Calculated properties

FeNi6In (P4/mmm) by PBEsol => enthalpy of formation -0.08 eV/atom
K8SnPbI12 (P2/m) by PBEsol => electron effective mass 0.70 mₑ